Calculated properties

| Crystal | System | Functional | Remark | Result |
|---|---|---|---|---|
| amorphous In-Ga-Zn oxide (In:Ga:Zn = 1:4:1) | O atom (neighbours Ga at 1.81 Å (which has 4 O), Ga at 1.90 Å (3 O), Ga at 2.04 Å (5 O); 2.89 Å from the defect) at an O vacancy (charge 0; the missing O was bonded to 1 In and 2 Ga; nearest metals Ga at 1.3 Å, Ga at 1.6 Å, In at 2.2 Å, In at 3.4 Å and Ga at 3.4 Å) | HSE06 ΔSCF on r2SCAN geometries | not checked against measurements; a learned potential made the glass | core-level O 1s binding-energy shift (relative to its element's mean in the defect-free film) -0.06 eV |
| amorphous In-Ga-Zn-O (In:Ga:Zn = 3:1:2) | O atom (neighbours In at 2.10 Å (which has 5 O), In at 2.18 Å (6 O), In at 2.25 Å (5 O), In at 2.32 Å (5 O); 1.45 Å from the defect) at an O vacancy holding one H (charge -1; as H on metal; the missing O was bonded to 3 In and 1 Zn; nearest metals Zn at 1.7 Å, In at 2.1 Å, In at 2.4 Å, In at 2.5 Å and In at 3.5 Å) | HSE06 ΔSCF on r2SCAN geometries | not checked against measurements; a learned potential made the glass; it may ionize in a larger cell; metals trap two of the electrons, and in HSE06 such forms are almost never as stable as charge +1; without the cell's charged background, about 0.2 eV higher per unit of positive charge | core-level O 1s binding-energy shift (relative to its element's mean in the defect-free film) -0.52 eV |
| amorphous InGaZnO4 of low density (5.53 g/cm³) | O atom (neighbours Ga at 1.86 Å (which has 4 O), Ga at 1.94 Å (4 O), In at 2.06 Å (5 O); 2.79 Å from the defect) at interstitial H (charge -1; as H on metal; nearest metals Ga at 1.6 Å, Zn at 1.7 Å, Ga at 3.1 Å, Ga at 3.1 Å and Ga at 3.1 Å) | HSE06 ΔSCF on r2SCAN geometries | not checked against measurements; a learned potential made the glass; usually not the lowest form at this charge; without the cell's charged background, about 0.2 eV higher per unit of positive charge | core-level O 1s binding-energy shift (relative to its element's mean in the defect-free film) -0.18 eV |
| amorphous HfO2 between TaN(001) electrodes | O atom (bonded to 4 Hf at 2.14 to 2.81 Å and 1 Ta at 2.16 Å; 2.0 Å into the amorphous HfO2 from the electrode's outer plane) in a stack | r2SCAN ΔSCF | atoms' shifts narrowly missed their lab check; one small model of the interface; the shift's zero is unsure by a few tenths of an eV | core-level O 1s binding-energy shift (relative to the mean line 3 to 5.5 Å from the metal in the amorphous HfO2) -0.37 eV |
| amorphous Al2O3/amorphous InGa3Zn2O8 heterostructure | O atom (bonded to 2 Al at 1.78 to 1.94 Å, 1 Zn at 1.99 Å and 1 Ga at 2.29 Å; 0.5 Å into the amorphous Al2O3 from the interface) in a stack | PBEsol ΔSCF on HSE06 geometries | atoms' shifts narrowly missed their lab check; one small model of the interface; includes this model's interface dipole | core-level O 1s binding-energy shift (relative to the mean line inside the amorphous InGa3Zn2O8) 0.28 eV; initial-state part of the O 1s shift (relative to the mean line inside the amorphous InGa3Zn2O8) -0.20 eV; final-state (screening) part of the O 1s shift (relative to the mean line inside the amorphous InGa3Zn2O8) 0.48 eV |
| amorphous In-Ga-Zn-O (In:Ga:Zn = 4:2:3) | O atom (neighbours Zn at 1.88 Å (which has 4 O), Zn at 1.90 Å (4 O), Zn at 1.95 Å (4 O); 2.34 Å from the defect) at interstitial H (charge -1; as H on metal; nearest metals Ga at 1.6 Å, Zn at 2.0 Å, In at 2.7 Å, Zn at 3.0 Å and Zn at 3.3 Å) | HSE06 ΔSCF on r2SCAN geometries | not checked against measurements; a learned potential made the glass; usually not the lowest form at this charge; without the cell's charged background, about 0.2 eV higher per unit of positive charge | core-level O 1s binding-energy shift (relative to its element's mean in the defect-free film) -0.21 eV |
| a-HfO2/a-SiO2 capacitor with TiN(001) top and bottom electrodes and an extra 1.7 O atoms per nm² | O atom (bonded to 3 Hf at 2.01 to 2.36 Å; 2.8 Å from the defect's centre; 4.3 Å into the amorphous HfO2 from the electrode's outer plane) at C on O's site (2.1 Å into the amorphous HfO2 from the electrode's outer plane) in a stack | LAK ΔSCF on r2SCAN geometries | atoms' shifts narrowly missed their lab check; one small model of the interface; includes a wider rearrangement of the stack | core-level O 1s binding-energy shift (relative to the same atom without the defect) -0.38 eV |
| O(2×2)/Ru(0001) surface with hcp-site O at 1/4 ML coverage | O atom (bonded to C, and to 2 Ru of the surface) of intact adsorbed HCHO, coverage 0.99 per nm² | PBEsol ΔSCF on r2SCAN+rVV10 geometries | not checked against measurements | core-level O 1s binding-energy shift (relative to O bonded to C in gaseous HCHO, after adding the adsorbate-free surface's work function) -3.49 eV |
| m-HfO2(001)/a-SiO2 heterostructure | O atom (bonded to 1 Si at 1.66 Å and 1 Hf at 1.98 Å with an angle of 104°; 2.1 Å from the defect's centre; 0.7 Å into the amorphous SiO2 from the interface) at interstitial H (charge -1; 2.3 Å into the amorphous SiO2 from the interface) in a stack | r2SCAN ΔSCF on HSE06 geometries | atoms' shifts narrowly missed their lab check; one small model of the interface; includes a wider rearrangement of the stack; atoms move off their sites | core-level O 1s binding-energy shift (relative to the same atom without the defect) -2.89 eV |
| bare NiAl (110) substrate | O atom (bonded to 2 Al and Ni of the surface) of adsorbed atomic O, coverage 1.08 per nm² | RPBE ΔSCF on r2SCAN+rVV10 geometries | not checked against measurements | core-level O 1s binding-energy shift (relative to O bonded to 2 H in gaseous H2O, after adding the adsorbate-free surface's work function) -5.54 eV |
| amorphous In-Ga-Zn-O (In:Ga:Zn = 1:2:1) | O atom (neighbours Ga at 1.88 Å (which has 5 O), Zn at 1.89 Å (3 O), Zn at 2.11 Å (4 O), In at 2.36 Å (6 O); 2.41 Å from the defect) at an O vacancy holding one H (charge +1; as H on metal; the missing O was bonded to 1 Ga and 3 Zn; nearest metals Zn at 1.7 Å, Zn at 1.9 Å, Zn at 2.1 Å, Ga at 2.7 Å and In at 3.5 Å) | r2SCAN ΔSCF | not checked against measurements; a learned potential made the glass; without the cell's charged background, about 0.2 eV higher per unit of positive charge | core-level O 1s binding-energy shift (relative to its element's mean in the defect-free film) -0.10 eV |
| amorphous SiO2 with 2.1 OSiMe3 and 2.1 OH per nm² | O atom (in O4Ru; bonded to Ru, and to Si of the surface) of reacted RuO4 (turned into CH3O4Ru (with CH3 from the slab, on Si)), coverage 0.69 per nm² | PBEsol ΔSCF on r2SCAN+rVV10 geometries | not checked against measurements; one small patch, and a learned potential made the glass; the surface is metastable, as it has a lower form; other products may be lower | core-level O 1s binding-energy shift (relative to O bonded to Ru in gaseous RuO4) -2.96 eV |
| SiO2 on Si(001) under 1.5% biaxial tension | O atom (bonded to 2 Si at 1.63 to 1.65 Å with an angle of 132°; 3.4 Å from the defect's centre; 1.7 Å into the amorphous SiO2 from the interface) at an O vacancy (charge 0; 0.3 Å into the Si from the interface) in a stack | HSE06 ΔSCF | atoms' shifts narrowly missed their lab check; one small model of the interface | core-level O 1s binding-energy shift (relative to the same atom without the defect) 0.03 eV |
| amorphous In-Ga-Zn-O (In:Ga:Zn = 1:3:2) | random atom, defect-free | LAK ΔSCF on r2SCAN geometries | not checked against measurements; a learned potential made the glass | core-level O 1s binding-energy shift (relative to its element's mean in the defect-free film, highest of 48 sites) 0.95 eV; scatter (1σ) of the core-level O 1s binding-energy shift (over 48 sites) 0.43 eV; core-level O 1s binding-energy shift (relative to its element's mean in the defect-free film, mean over the 12 sites where it's bonded to 2 Ga and 1 Zn) 0.20 eV; core-level O 1s binding-energy shift (relative to its element's mean in the defect-free film, mean over the 6 sites where it's bonded to 3 Ga) 0.46 eV; core-level O 1s binding-energy shift (relative to its element's mean in the defect-free film, mean over the 3 sites where it's bonded to 2 In and 1 Ga) -0.51 eV; core-level O 1s binding-energy shift (relative to its element's mean in the defect-free film, mean over the 6 sites where it's bonded to 1 In and 2 Ga) 0.13 eV |
| amorphous In-Zn oxide (In:Zn = 1:1) | O atom (of a hydroxyl; neighbours Zn at 1.96 Å (which has 5 O), Zn at 2.05 Å (4 O), In at 2.25 Å (5 O); H at 0.976 Å; 0.98 Å from the defect) at interstitial H (charge +1; as a hydroxyl; nearest metals Zn at 2.3 Å, Zn at 2.5 Å, In at 2.7 Å, Zn at 2.7 Å and In at 2.9 Å) | LAK ΔSCF on r2SCAN geometries | a learned potential made the glass; includes a lasting rearrangement of the glass; without the cell's charged background, about 0.2 eV higher per unit of positive charge | core-level O 1s binding-energy shift (relative to its element's mean in the defect-free film) 2.18 eV |
| amorphous In-Ga-Zn-O (In:Ga:Zn = 4:1:1) | O atom (of a hydroxyl; neighbours Zn at 2.04 Å (which has 4 O), In at 2.15 Å (6 O), In at 2.18 Å (6 O); H at 1.023 Å; 1.02 Å from the defect) at interstitial H (charge -1; as a hydroxyl; nearest metals In at 2.4 Å, Zn at 2.6 Å, In at 2.8 Å, In at 2.8 Å and In at 3.1 Å) | HSE06 ΔSCF on r2SCAN geometries | a learned potential made the glass; metals trap two of the electrons, and in HSE06 such forms are almost never as stable as charge +1; includes a lasting rearrangement of the glass; without the cell's charged background, about 0.2 eV higher per unit of positive charge | core-level O 1s binding-energy shift (relative to its element's mean in the defect-free film) 0.57 eV |
| amorphous Ga-Zn mixed oxide with a molar Ga-to-Zn ratio of 2:1 | O atom (of a hydroxyl; neighbours Ga at 1.91 Å (which has 4 O), Ga at 2.02 Å (4 O); H at 0.975 Å; 0.97 Å from the defect) at an O vacancy holding two H (charge +2; as one H on metal and a hydroxyl; the missing O was bonded to 3 Ga; nearest metals Ga at 1.6 Å, Ga at 2.0 Å, Ga at 2.7 Å, Ga at 3.4 Å and Ga at 3.4 Å) | LAK ΔSCF on r2SCAN geometries | a learned potential made the glass; includes a lasting rearrangement of the glass; without the cell's charged background, about 0.2 eV higher per unit of positive charge | core-level O 1s binding-energy shift (relative to its element's mean in the defect-free film) 1.87 eV |
| clean m-HfO2(001) | O atom (in ClMoO2; bonded to Mo, and to Hf of the surface) of reacted MoO2Cl2 (split into ClMoO2 (on Hf and O) and Cl (on Hf)), coverage 0.95 per nm² | HSE06 ΔSCF on r2SCAN+rVV10 geometries | not checked against measurements; the surface is metastable, as it has a lower form; other products may be lower | core-level O 1s binding-energy shift (relative to O bonded to Mo in gaseous MoO2Cl2) -2.17 eV |
| baddeleyite (ZrO2) | aluminum–hydrogen defect pair (Al(Zr)–H(i)), charge 0, atom: O with 1 H at 0.97 Å, 1 Al at 2.13 Å and 2 Zr at 2.32 Å, 1.0 Å from the defect | PBEsol ΔSCF on r2SCAN geometries | such values missed their lab check | core-level O 1s binding-energy shift (relative to the same site in the perfect crystal) 1.79 eV; core-level O 1s binding-energy shift (relative to the mean over O's sites in the perfect crystal) 1.56 eV |
| amorphous In-Ga-Zn-O (In:Ga:Zn = 3:2:1) | O atom (of those within 4 Å) whose 1s level changes most at an O vacancy (charge +2) | LAK ΔSCF on r2SCAN geometries | not checked against measurements; a learned potential made the glass; without the cell's charged background, about 0.2 eV higher per unit of positive charge; some sites include a lasting rearrangement of the glass | core-level O 1s binding-energy shift (relative to its element's mean in the defect-free film, mean over 8 sites) 0.05 eV; core-level O 1s binding-energy shift (relative to its element's mean in the defect-free film, lowest of 8 sites) -0.65 eV; core-level O 1s binding-energy shift (relative to its element's mean in the defect-free film, highest of 8 sites) 0.81 eV |
| clean (0001) surface of cobalt | O atom (in CH3O2S; bonded to S, and to 2 Co of the surface) of reacted MeSO3H (split into CH3O2S (on Co) and OH (on Co)), coverage 1.19 per nm² | RPBE ΔSCF on r2SCAN+rVV10 geometries | not checked against measurements; other products may be lower | core-level O 1s binding-energy shift (relative to O bonded to S in gaseous MeSO3H, after adding the adsorbate-free surface's work function) -2.56 eV |
| HfO2-covered Si(001) | O atom (bonded to 2 Hf at 1.98 to 1.99 Å with an angle of 128°; 2.5 Å into the amorphous HfO2 from the interface) in a stack | r2SCAN ΔSCF on HSE06 geometries | atoms' shifts narrowly missed their lab check; one small model of the interface | core-level O 1s binding-energy shift (relative to the mean line inside the amorphous HfO2) -0.40 eV |
| amorphous In-Ga-Zn-O (In:Ga:Zn = 3:1:1) | O atom (neighbours Zn at 1.98 Å (which has 5 O), Zn at 2.05 Å (5 O), In at 2.08 Å (5 O), In at 2.46 Å (6 O)), defect-free, quenched sample 1 | LAK ΔSCF on r2SCAN geometries | not checked against measurements; a learned potential made the glass | core-level O 1s binding-energy shift (relative to its element's mean in the defect-free film) -0.33 eV |
| amorphous Al2O3 film on a β-Ga2O3(-201) substrate | O atom (bonded to 3 Al at 1.78 to 1.93 Å; 2.3 Å from the defect's centre; 4.6 Å into the amorphous Al2O3 from the interface) at an O vacancy (charge 0; 5.4 Å into the amorphous Al2O3 from the interface) in a stack | HSE06 ΔSCF | atoms' shifts narrowly missed their lab check; one small model of the interface; the glass has partly ordered; includes this model's interface dipole | core-level O 1s binding-energy shift (relative to the mean line inside the β-Ga2O3 without the defect) -0.57 eV |